{"formula": "Pt8Cu", "sg": "I4/mmm", "xc": "DFT-r2SCAN", "crystal density [g cm⁻³]": 20.09, "mean nearest-neighbor separation [Å]": 2.714, "cell length a [Å]": 8.289, "cell length c [Å]": 3.907, "average distance from the Pt site to its 12 nearest neighbors [Å]": 2.767}
{"formula": "LiLa2FeO6", "sg": "R-3", "case": "-3% biaxial strain in the (11-20) plane", "xc": "PBEsol+DMFT", "remark": "not the ground state", "largest persistent d-electron local moment in the paramagnet [μB]": 2.793, "max. instantaneous d moment [μB]": 3.065}
{"formula": "B4P3As", "sg": "I-42m", "xc": "GFN1-xTB (tight binding)", "lowest ω_opt(Γ) (< 0 if imaginary) [cm-1]": 228.1}
{"formula": "SrAu2GeS2Se2", "sg": "P21212", "case": "P21212 order with 46% unlike pairs", "xc": "DFT-HSE06", "remark": "doubtful: the cells may differ in a second way, such as a distortion that only some of them made, so their differences needn't come from the stated change", "calculated band gap [eV]": 2.5}
{"formula": "bcc Ar", "sg": "Im-3m", "xc": "TASK", "remark": "doubtful", "hole conductivity effective mass (directional harmonic mean) [m0]": 4.352}
{"formula": "CaNiF6", "sg": "R-3", "xc": "DFT (LDA)", "effective mass of electrons [m0]": 4.11}
{"formula": "Cs2NaNF6", "sg": "Fm-3m", "case": "at 3 GPa", "xc": "DFT-r2SCAN", "calculated band gap [eV]": 3.2}
{"formula": "TeAsCl", "sg": "P3m1", "xc": "HSE06+D3", "crystal density [g cm⁻³]": 4.909, "mean nearest-neighbor separation [Å]": 2.746, "cell length a [Å]": 3.876, "cell length c [Å]": 6.186, "average distance from the Cl site to its 3 nearest neighbors [Å]": 2.756}